Cr(BF4)2 [C2/c]
functional: r2SCAN+U
conduction-band effective mass along the [101] axis: 2.5 m_0

C9H11N3S2 [P-1]
functional: r2SCAN+rVV10
electron effective mass at 19° from the normal to the ab plane: 1.3 m_0
electron mass in a direction 11° away from the perpendicular to the b–c plane: 2.0 m_0
effective electron mass along a direction 12° from [010]: 3.0 m_0